DFT results

Task: estimate the r²SCAN result for Mn2Pt3Cu intermetallic (space group P4/mmm, tetragonal).
Answer: formation enthalpy -0.56 eV per atom

Q: What does r²SCAN give for YNiSi (yttrium nickel silicide) (space group P6_3/mmc, hexagonal)?
A: The formation enthalpy is -0.83 eV per atom.

Q: What does PBEsol give for Y2LuGaN (yttrium lutetium gallium nitride) (space group P4/mmm, tetragonal)?
A: The formation enthalpy is -1.07 eV per atom.

Task: estimate the PBEsol result for IrPtAl2 (space group P4/mmm).
Answer: formation enthalpy -0.93 eV per atom

Q: What does PBEsol give for zinc-blende InBi?
A: The formation enthalpy is 0.06 eV per atom.

Q: What does r²SCAN+SOC give for C1 N1 Ti2 V2 (space group Imm2, orthorhombic)?
A: The formation enthalpy is -0.96 eV per atom.

Task: estimate the PBEsol result for SrPd2Sb (space group R-3m).
Answer: formation enthalpy -0.73 eV per atom

Q: What does TPSS give for Ti2TaVGe2 (space group P-4m2) (remark: doubtful: it includes the strain energy of another functional's geometry)?
A: The formation enthalpy is -0.56 eV per atom.

Task: estimate the BEEF-vdW result for TaNb2Ru2N5 (tantalum niobium ruthenium nitride) (space group P3m1, trigonal).
Answer: formation enthalpy -0.22 eV per atom

Q: What does PBEsol give for Al3 As1 In3 N5 (space group P3m1, trigonal)?
A: The formation enthalpy is -0.49 eV per atom.

Task: estimate the PBEsol result for B1 P1 Si2 (space group I-42d, tetragonal).
Answer: formation enthalpy -0.18 eV per atom

Q: What does MACE-MPA-0 (machine-learned potential) give for Ge1 Pd1 Si1 (space group P-62m, hexagonal)?
A: The formation enthalpy is -0.01 eV per atom.